Simulation summary

Compound & Symmetry & Case & Functional & E$_{surf}$ [J m⁻²] \\
\hline
RbBSe3 & P21/c & (001) surface, 11.9 Å film & PET-OMat-S (machine-learned potential) & 0.2 \\